HSE06 hybrid DFT run on (0 1 0)-oriented KGeF2Cl surface (P21/m, no. 11), 11.7 Å thick film finished: average distance from each atom to its closest neighbor = 2.102 Å, geometric slab thickness excluding atomic radii = 11.68 Å, separation of the closest pair of atoms = 1.810 Å
r2SCAN meta-GGA run on (1 0 0)-oriented PdCu8 surface (I4/mmm, no. 139), 11.5 Å thick film finished: average distance from each atom to its closest neighbor = 2.489 Å, geometric slab thickness excluding atomic radii = 10.06 Å, separation of the closest pair of atoms = 2.427 Å
r2SCAN meta-GGA run on (11-20)-oriented Ta2W surface (P-3m1, no. 164), 9.1 Å thick film finished: average distance from each atom to its closest neighbor = 2.696 Å, geometric slab thickness excluding atomic radii = 6.779 Å, separation of the closest pair of atoms = 2.662 Å
r2SCAN meta-GGA run on (1 0 0)-oriented Sr3PdCu surface (P21/m, no. 11), 14.1 Å thick film finished: average distance from each atom to its closest neighbor = 2.907 Å, geometric slab thickness excluding atomic radii = 12.48 Å, separation of the closest pair of atoms = 2.553 Å
r2SCAN meta-GGA run on TiW (Cmme), (010) surface, 4.5 Å film finished: average distance from each atom to its closest neighbor = 2.621 Å, geometric slab thickness excluding atomic radii = 2.201 Å, separation of the closest pair of atoms = 2.615 Å
HSE06 hybrid DFT run on (1 1 0)-oriented Sr4CaO5 surface (I4/m, no. 87), 11.3 Å thick film finished: average distance from each atom to its closest neighbor = 2.411 Å, geometric slab thickness excluding atomic radii = 10.04 Å, separation of the closest pair of atoms = 2.295 Å
r2SCAN meta-GGA run on (1 1 0)-oriented Sr2MgAg surface (P4/mmm, no. 123), 8.3 Å thick film finished: average distance from each atom to its closest neighbor = 3.360 Å, geometric slab thickness excluding atomic radii = 5.645 Å, separation of the closest pair of atoms = 3.205 Å
r2SCAN meta-GGA run on (0 0 1)-oriented PdAu2Al6 surface (Immm, no. 71), 12.6 Å thick film finished: average distance from each atom to its closest neighbor = 2.542 Å, geometric slab thickness excluding atomic radii = 10.40 Å, separation of the closest pair of atoms = 2.503 Å
r2SCAN meta-GGA run on (1 0 0)-oriented Ag2AlBO4 surface (I-4, no. 82), 12.0 Å thick film finished: average distance from each atom to its closest neighbor = 1.706 Å, geometric slab thickness excluding atomic radii = 11.86 Å, separation of the closest pair of atoms = 1.428 Å
r2SCAN meta-GGA run on (1 0 0)-oriented ScZrIn surface (I4mm, no. 107), 8.2 Å thick film finished: average distance from each atom to its closest neighbor = 3.052 Å, geometric slab thickness excluding atomic radii = 6.773 Å, separation of the closest pair of atoms = 3.013 Å
r2SCAN meta-GGA run on (11-20)-oriented LiTaO2 surface (P63/mmc, no. 194), 7.2 Å thick film finished: average distance from each atom to its closest neighbor = 1.979 Å, geometric slab thickness excluding atomic radii = 5.716 Å, separation of the closest pair of atoms = 1.928 Å
r2SCAN meta-GGA run on (1 1 0)-oriented RuSn4 surface (Ccce, no. 68), 11.0 Å thick film finished: average distance from each atom to its closest neighbor = 2.678 Å, geometric slab thickness excluding atomic radii = 9.853 Å, separation of the closest pair of atoms = 2.624 Å